r²SCAN predicts that Mg2ZnN2 (space group I4/mmm) has an elastic constant (C11) of 258 GPa, an elastic constant (C12) of 14.7 GPa, an elastic constant (C13) of 48.4 GPa, an elastic constant (C33) of 377 GPa, an elastic constant (C44) of 34.3 GPa and an elastic constant (C66) of 45.3 GPa.
r²SCAN gives Ga6 Pd1 Sr1 (space group P4/mmm) a wavelength (dip in reflectance) of 610 nm and a reflectance (dip in reflectance) of 56 %.
r2SCAN+rVV10 shifted to the HSE06 gap predicts that Br2 O1 Os1 (space group Immm) has an onset of direct absorption at 10 per μm of 1.84 eV and an efficiency of an ideal solar cell 0.5 μm thick by direct absorption of 26.0 %.
r²SCAN predicts that Ga1 Ir2 Rh1 Sc4 (space group R-3m) has a mean Bader basin volume (Sc) of 10.1 Å³, a mean Bader basin volume (Rh) of 22.0 Å³, a mean Bader basin volume (Ir) of 27.1 Å³ and a mean Bader basin volume (Ga) of 19.8 Å³.
r2SCAN+rVV10 shifted to the HSE06 gap predicts that At1 Cs2 H1 O1 (space group P2_1/m) has a refractive index at long wavelengths of 1.75, an electronic permittivity of 3.06, a refractive index at 589 nm of 1.79, a birefringence at long wavelengths of 0.016, a birefringence at 589 nm of 0.014 and a Abbe number of 25.
r2SCAN+rVV10 shifted to the HSE06 gap predicts that KCu2AsBr6 (space group R-3) has a refractive index at 589 nm (across c) of 2.49 and a refractive index at 589 nm (along c) of 2.13.
r2SCAN+U shifted to the HSE06 gap predicts that F8 Na1 Rb2 U1 (space group I-4m2) has a refractive index at 589 nm (across c) of 1.51 and a refractive index at 589 nm (along c) of 1.52.
r²SCAN predicts that Cs1 O6 Se2 Tl3 (space group P-3) has a calculated band gap of 3.21 eV.
r²SCAN predicts that Al7 Ga4 La3 (space group C2/m) has a colour CIELAB (L*) of 83, a colour CIELAB (a*) of 1, a colour CIELAB (b*) of -1 and a colour CIELAB (C*) of 1.
HSE06 predicts that face-centered cubic Kr has a calculated band gap of 8.69 eV. When it is measured, the band gap is 11.7 eV (solid, 20 K, optical absorption).
r²SCAN gives O3-LiTiS2 a width of hyperbolic range of 0.42 eV and a mean interband ε2 from 800 to 2500 nm of 6.5.
HSE06 predicts that La1 P1 Pt1 (space group P6_3/mmc) has a calculated band gap with spin-orbit coupling of 0.00 eV.
r²SCAN gives Os2 Si2 Tb1 (space group I4/mmm) a reflectance (450 nm) of 37 %, a reflectance (550 nm) of 37 %, a reflectance (633 nm) of 41 % and a reflectance (650 nm) of 44 %.
r2SCAN+rVV10 gives H9 P1 Si3 (space group P2_1/c) an elastic constant (C46) of -0.9 GPa.
r²SCAN predicts that ordered CaIn2.5Ga0.5 (space group I4/mmm) has a colour CIELAB (L*) of 93, a colour CIELAB (a*) of 0.00, a colour CIELAB (b*) of 1 and a colour CIELAB (C*) of 1.
r2SCAN+rVV10 gives AgHgSI (space group Pmma) an electrons per atom (filled shells, I 5p) of 5.6 and a band centre from the valence band top (filled shells, I 5p) of -1.73 eV.
r²SCAN predicts that the 193Ir nuclear gamma resonance (NGR) spectrum of Ir1 Pd2 Sc4 (space group R-3m) has an isomer shift against Ir metal (Ir) of 1.81 mm/s.
r²SCAN gives Au2 Y3 Zn4 (space group C2/m) a resistivity times mean free path along worst axis of 17.0 ×10⁻¹⁶ Ω m².
r2SCAN+rVV10 predicts that Cl1 I2 Nb1 O1 (space group C2) has a mean Bader charge (Nb) of 2.33 e, a mean Bader charge (O) of -1.09 e, a mean Bader charge (I) of -0.32 e and a mean Bader charge (Cl) of -0.61 e.
r²SCAN gives Au2B2SeS3 (space group C2) a volume of 16.7 Å³ per atom.
r2SCAN+U predicts that Ag1 Ba1 Cu2 F8 (space group I-4) has a field gradient Vzz (Ag) of -10.5 ×10²¹ V/m², a field gradient's asymmetry (Ag) of 0.00, a field gradient Vzz (Ba) of 2.46 ×10²¹ V/m², a field gradient's asymmetry (Ba) of 0.00, a quadrupole coupling size (Ba) of 14.0 MHz and a highest NQR line (Ba) of 7.01 MHz.
r2SCAN+U+rVV10 gives Cl6 Cr1 Cs1 V1 (space group P312) an effective density of valence states at 300 K of 1.7e+21 per cm³, a distance to the next valence band of its spin of 0.00 eV and a distance to the valence top of the other spin of 2.32 eV.
r2SCAN+rVV10 gives O8 Tc2 V1 (space group C2/m) an electron mass (at 3° from the normal to the bc plane) of 0.63 m_e, an electron mass (along b) of 0.94 m_e and an electron mass (at 3° from c) of 22 m_e.
r²SCAN gives Al4 Rh1 Sc5 (space group P4/mmm) a field gradient Vzz (Rh) of -4.25 ×10²¹ V/m² and a field gradient's asymmetry (Rh) of 0.00.
r²SCAN gives Ir1 Sn1 Ta6 (space group Pm-3) a mean Bader basin volume (Ta) of 16.3 Å³, a mean Bader basin volume (Ir) of 23.6 Å³ and a mean Bader basin volume (Sn) of 20.8 Å³.
r²SCAN gives In2 Pt3 (space group P6_3/mmc) a states at the Fermi level per eV per atom of its element (Pt 5d) of 0.12, a states at the Fermi level per eV per atom of its element (In 5s) of 0.041 and a states at the Fermi level per eV per atom of its element (In 5p) of 0.092.
r2SCAN+rVV10 shifted to the HSE06 gap predicts that CH6BeCl3P (space group Pc) has a refractive index at 589 nm (nearly perpendicular to the bc plane) of 1.69, a refractive index at 589 nm (along b) of 1.69 and a refractive index at 589 nm (at 4° from c) of 1.70.
r²SCAN predicts that Ag2 Pd5 Ti1 (space group I4/mmm) has a bulk modulus of 160 GPa.
r²SCAN gives Ba1 In2 Pd1 Pt1 (space group P4/nmm) a plasma frequency of 4.36 eV, a rms Fermi velocity of 5.57 ×10⁵ m/s, a resistivity times mean free path of 15.2 ×10⁻¹⁶ Ω m², a lowest plasma frequency of 2.87 eV, a highest plasma frequency of 4.94 eV and a resistivity times mean free path along best axis of 11.5 ×10⁻¹⁶ Ω m².
r2SCAN+rVV10 gives Br6 Cs1 Cu1 Zr1 (space group C2) a mean Bader charge (Cs) of 0.88 e, a mean Bader charge (Cu) of 0.56 e, a mean Bader charge (Zr) of 2.24 e and a mean Bader charge (Br) of -0.61 e.
r²SCAN gives Ag1 Cu4 Yb1 (space group F-43m) a mean Bader charge (Yb) of 1.39 e, a mean Bader charge (Cu) of -0.26 e and a mean Bader charge (Ag) of -0.36 e.
r2SCAN+rVV10 predicts that Am1 Cl6 Na2 (space group P4_2/mnm) has a mean Bader charge (Na) of 0.89 e, a mean Bader charge (Am) of 2.18 e and a mean Bader charge (Cl) of -0.66 e.